Task: estimate the HSE06 on r2SCAN geometries result for an In atom (bonded to 6 O; 2.57 Å from the defect) at interstitial H (charge -1; as a hydroxyl; nearest metals Ga at 2.4 Å, In at 2.6 Å, In at 2.6 Å, Ga at 2.8 Å and In at 2.9 Å) in amorphous In-Ga oxide (In:Ga = 2:1) (remark: such values missed their lab check, which had only other elements; a learned potential made the glass; metals trap two of the electrons, and in HSE06 such forms are almost never as stable as charge +1).
Answer: quadrupole coupling C_Q of ¹¹⁵In -90 MHz